Calculated properties

ZrSe2Br2 (C2/m) by r2SCAN with spin–orbit coupling => valence spin splitting 0.00 meV, valence spin splitting coefficient α 0.00 eV Å, conduction spin splitting 0.00 meV, conduction spin splitting coefficient α 0.00 eV Å
Fe4Ni7Cu (P-1) by r2SCAN => magnetisation 1.45 T, spin polarisation at Fermi level -60 %
C6H10N4O4 (P-1) by r2SCAN+rVV10 => electrons per atom (filled shells, N 2p) 3.4, band centre from the valence band top (filled shells, N 2p) -5.48 eV
Tl6CdF8 (R-3) by r2SCAN => distance to the next valence band 0.24 eV
NiZrHf (Ima2) by r2SCAN => volume 18 Å³ per atom
TaHf2N4 (Fd-3m) by r2SCAN => interband ε2 (0.5 eV) 16, interband ε2 (0.75 eV) 11, interband ε2 (1 eV) 4.6, interband ε2 (1.25 eV) 1.7, interband ε2 (1.5 eV) 2.0, interband ε2 (2 eV) 1.4
C15H10CdO6 (P2/c) by r2SCAN+rVV10 => electrons per atom (filled shells, O 2p) 4.8, band centre from the valence band top (filled shells, O 2p) -3.50 eV
MnN2F4 (C2/m) by r2SCAN+U+rVV10 => net magnetic moment 0.4 μB per atom